r2SCAN+U gives Mg$_{2}$CrWO$_{6}$ [#1] a single-crystal elastic constant C11 of 338 GPa, a single-crystal elastic constant C12 of 136 GPa, a single-crystal elastic constant C13 of 125 GPa, a single-crystal elastic constant C22 of 322 GPa, a single-crystal elastic constant C23 of 136 GPa and a single-crystal elastic constant C33 of 307 GPa. r2SCAN+rVV10 predicts that Fr2LiVS4 [Fddd] has a modulus of the sulfur nuclear quadrupole coupling e²Qq/h of 2.36 MHz and a S NQR frequency ν$_{NQR}$ (highest line) of 1.18 MHz. DFT (r2SCAN) gives CaCu$_{2}$O$_{3}$ [#65] an electron DOS mass m$_{de}$ of 7.8 m_e, a N$_{C}$ (300 K) of 5.5e+20 per cm³, a separation between the lowest conduction band and the next one of the same spin of 0.61 eV, an effective mass of a hole (m*$_{h}$) of 1.2 m_e, a hole DOS mass m$_{dh}$ of 5.8 m_e and a N$_{V}$ (300 K) of 3.5e+20 per cm³. DFT (r2SCAN) gives PuAgSn [P63/mmc] a plutonium 6d density of states at the Fermi energy per eV per plutonium atom of 0.40, a plutonium 5f density of states at the Fermi energy per eV per plutonium atom of 2.64, a silver 4d density of states at the Fermi energy per eV per silver atom of 0.056, a tin 5s density of states at the Fermi energy per eV per tin atom of 0.016 and a tin 5p density of states at the Fermi energy per eV per tin atom of 0.40. r2SCAN+U predicts that BaFe$_{3}$(CO$_{3}$)$_{4}$ [#146] has a single-crystal elastic constant C15 of 9.5 GPa. r2SCAN+rVV10 gives NdBrF$_{2}$ [#166] a nearest-neighbour Nd–F distance of 2.36 Å and a nearest-neighbour Nd–Br distance of 3.08 Å. r2SCAN shifted to the HSE06 gap gives Rb$_{2}$PaNp$_{3}$O$_{12}$ [#1] a direct-transition absorption onset at α = 1 × 10⁴ cm⁻¹ of 3.27 eV, a theoretical blueshift of the absorption onset from the bandgap of 0.11 eV, a direct-transition absorption onset at α = 10 × 10⁴ cm⁻¹ of 4.78 eV, an absorption coefficient at 589 nm from direct transitions of 0.00 per μm and a theoretical maximum power conversion efficiency of a 0.5 μm thick solar cell from direct absorption of 2.1 %. r2SCAN+rVV10 predicts that C$_{10}$H$_{8}$N$_{2}$O$_{2}$S [#2] has an avg. Bader vol. (C) of 9.8 Å³, an avg. Bader vol. (H) of 6.4 Å³, an avg. Bader vol. (O) of 17.8 Å³, an avg. Bader vol. (N) of 14.2 Å³ and an avg. Bader vol. (S) of 15.8 Å³. DFT (r2SCAN) gives TaV$_{6}$Al [#38] a product of resistivity and electron mean free path along the least favourable axis of 19.1 ×10⁻¹⁶ Ω m². r2SCAN+rVV10 predicts that C$_{28}$H$_{28}$MnN$_{6}$O$_{12}$ [#2] has an electron band mass of 7.40 m_e. DFT (r2SCAN) predicts that La4AuGa12 [Im-3m] has a nearest-neighbour Au–Ga distance of 2.76 Å, a shortest Ga–Ga distance of 2.81 Å and a nearest-neighbour La–Ga distance of 3.16 Å. DFT (r2SCAN) gives Cs$_{2}$PbTa$_{6}$Cl$_{18}$ [#148] an ab-plane hole mass of 16 m_e and a c-axis hole effective mass of 5.2 m_e. hybrid DFT (HSE06) gives LuSb2O4Cl [P4/mmm] a theoretical direct band gap of 2.45 eV, a bandgap calculated with spin–orbit coupling (SOC) of 1.78 eV and a theoretical direct band gap with SOC of 2.42 eV. DFT (r2SCAN) predicts that Ca$_{2}$NiRhSi$_{2}$ [#115] has a wavelength of the dip in reflectivity of 440 nm and a reflectance at the local minimum of the reflection spectrum of 36 %. r2SCAN+rVV10 predicts that ordered W$_{0.5}$Mo$_{0.5}$TeS [#187] has an EFG V$_{zz}$ (W) of -20.3 ×10²¹ V/m², a quadrupole asymmetry parameter for tungsten of 0.00, an EFG V$_{zz}$ (Mo) of -2.44 ×10²¹ V/m², a quadrupole asymmetry parameter for molybdenum of 0.00, a modulus of the molybdenum nuclear quadrupole coupling e²Qq/h of 1.30 MHz and a Mo NQR frequency ν$_{NQR}$ (highest line) of 0.390 MHz. DFT (r2SCAN) predicts that Hg2Ta2F11 [C2/c] has an energy above hull (E$_{hull}$) of 0.0 meV atom⁻¹, an energy of cohesion of 4.77 eV/atom, a density of 6.39 g cm⁻³ and an E$_{form}$ (SOC) of -2.998 eV/atom. DFT (r2SCAN) gives Y$_{3}$S$_{2}$ [#166] an average volume per atom of 24.1 Å^3/atom. r2SCAN shifted to the HSE06 gap predicts that CsH$_{2}$ [#12] has a long-wavelength limit of the optical refractive index n$_{∞}$ of 1.62, a high-frequency dielectric constant of 2.62, a refractive index at a wavelength of 589 nm of 1.67, an optical anisotropy Δn in the long-wavelength limit of 0.048, an optical birefringence at 589 nm of 0.060 and a ν$_{d}$ of 15. r2SCAN+U predicts that NaMn$_{2}$Cl$_{6}$ [#12] has a ΔE$_{f}$ of -1.56 eV/atom. DFT (r2SCAN) predicts that ScMgZr [#129] has a 3d-projected electron count per Sc site in the occupied bands of 1.9, a barycentre of the filled part of the Sc 3d band referenced to the Fermi energy of -0.95 eV, a 4d-projected electron count per Zr site in the occupied bands of 3.2 and a barycentre of the filled part of the Zr 4d band referenced to the Fermi energy of -1.25 eV. r2SCAN+rVV10 gives C$_{8}$H$_{5}$F$_{3}$N$_{2}$ [#145] a 2p-projected electron count per C site in the occupied bands of 2.6, a centre of gravity of the occupied C 2p states with respect to the top of the valence band of -4.97 eV, a 1s-projected electron count per H site in the occupied bands of 0.6, a centre of gravity of the occupied H 1s states with respect to the top of the valence band of -5.98 eV, a 2p-projected electron count per N site in the occupied bands of 3.3 and a centre of gravity of the occupied N 2p states with respect to the top of the valence band of -5.08 eV. r2SCAN+rVV10 gives La$_{3}$SbSe$_{6}$ [#36] a theoretical E$_{g}$ of 1.35 eV. DFT (r2SCAN) predicts that ScCo$_{2}$GaC [#63] has an EFG V$_{zz}$ (C) of -2.91 ×10²¹ V/m² and a quadrupole asymmetry parameter for carbon of 0.34. DFT (r2SCAN) gives Ca$_{2}$RhB$_{10}$ [#55] a Re ε$_{r}$ at 633 nm wavelength of 8.2 and an imaginary relative permittivity (2nk) at 633 nm of 12. hybrid DFT (HSE06) gives NiAuF$_{5}$ [#15] a max. abs. magnetic moment per Ni atom (within atomic spheres) of 1.75 μ_B. DFT (r2SCAN) gives La2Pd3PtSn2 [P3m1] a bulk elastic modulus of 92 GPa. r2SCAN+rVV10 predicts that C$_{4}$H$_{24}$B$_{2}$MgN$_{4}$ [#18] has a pressure coefficient of the band gap dE_g/dP of 198 meV/GPa, a theoretical slope of E$_{g}$ versus the natural logarithm of volume of -3.20 eV, a theoretical rate of change of the minimum vertical gap with the natural logarithm of volume of -3.24 eV and a bulk modulus B of 16.1 GPa. DFT (r2SCAN) gives Sr2Pd5Si4 [Cmce] an avg. Bader vol. (Sr) of 18.9 Å³, an avg. Bader vol. (Pd) of 20.9 Å³ and an avg. Bader vol. (Si) of 16.4 Å³. DFT (r2SCAN) gives SrRhH$_{5}$ [#57] a valence-band separation E$_{v1}$ − E$_{v2}$ of 0.00 eV. DFT (r2SCAN) gives YRe$_{4}$B$_{4}$ [#137] a 4d-projected electron count per Y site in the occupied bands of 2.1, a barycentre of the filled part of the Y 4d band referenced to the Fermi energy of -2.93 eV, a 5d-projected electron count per Re site in the occupied bands of 5.9, a barycentre of the filled part of the Re 5d band referenced to the Fermi energy of -3.35 eV, a 2p-projected electron count per B site in the occupied bands of 2.5 and a barycentre of the filled part of the B 2p band referenced to the Fermi energy of -4.71 eV. hybrid DFT (HSE06) predicts that BiCu$_{2}$F$_{8}$ [#97] has a theoretical band gap in one spin channel of 4.31 eV. DFT (r2SCAN) predicts that Pd2Al3 [I4/mmm] has a density of states at the Fermi level of 0.23 per eV per atom.